Calculated properties

HSE06-D3//r2SCAN+rVV10 run on MeNH2 adsorbed on bare Ge(100), with buckled dimers (p(2×2)), coverage 0.78 per nm², intact (remark: the same calculation in r2SCAN+rVV10 missed its lab check) finished: adsorption energy E_ads (negative = exothermic) = -1.48 eV
RPBE//rev-vdW-DF2 run on surface reaction Ru(PF3)4_ads → Ru(PF3)3_ads + PF3_ads over Ru(0001) (remark: this method puts whole depositions too far uphill) finished: ΔE_rxn (species adsorbed separately) = -1.86 eV
r2SCAN+rVV10 run on Ta2 cluster adsorbed on graphene, lowest-energy geometry found, no chemical reaction with the support (remark: this method missed its lab check) finished: energy released per atom when isolated adatoms aggregate into the cluster (positive if exothermic) = 1.47 eV, detachment energy of one atom to an isolated adatom = 2.93 eV, energy per atom relative to the bulk metal = 5.08 eV, mean adsorption energy per atom relative to free atoms (positive = exothermic) = 3.22 eV
RPBE on r2SCAN+rVV10 geometries run on lone V atom on free-standing graphene with a divacancy edge-decorated by one H per rim atom (4 rim atoms) (remark: the same calculation in r2SCAN+rVV10 missed its lab check) finished: Eb at the lowest-energy site, relative to the free atom (positive = bound) = 1.80 eV, transition-state energy for penetration relative to the free atom = -0.89 eV, ΔE_min (ref. adatom on pristine sheet) = -1.15 eV, transition-state energy for passing through the sheet, relative to an adatom on the pristine sheet = -0.23 eV